Simulation summary

ordered Mg0.2Cd0.8S0.6Te0.4(1 0 0) (space group I-4m2, #119) (6.5 Å thick film) was studied in GGA-PBEsol, where its VBM depth below vacuum equals 5.30 eV.
Y2Sc2CSn2(0 0 1) (space group I4/mmm, #139) (15.5 Å thick film) was studied in r²SCAN, where its VBM depth below vacuum equals 3.22 eV.
Within r2SCAN+D3(BJ)-ATM+SOC, the (110) surface of Mg2ZnS2Se (space group Cmc21) (18.0 Å film) is found to have a VBM depth below vacuum of 6.59 eV.
Within HSE, Mg2HgS3(0 1 0) (space group Fdd2, #43) (18.2 Å thick film) is found to have a VBM depth below vacuum of 6.88 eV.
ordered Ba0.5Ca0.5S(11-20) (space group P63/mmc, #194) (6.2 Å thick film) was studied in HSE, where its VBM depth below vacuum equals 4.33 eV.
A 2D sheet of Al2Si2P3Br3 (space group P31m, #157) (4 layers thick) was studied in HSE06+D3 (remark: doubtful), where its VBM depth below vacuum equals 6.65 eV.
Within r²SCAN, Y2CN2O2(11-20) (space group P-3m1, #164) (9.2 Å thick film) is found to have a VBM depth below vacuum of 4.72 eV.
In2Ga2N3As(0 1 0) (space group Cm, #8) (8.5 Å thick film) was studied in HSE, where its VBM depth below vacuum equals 5.19 eV.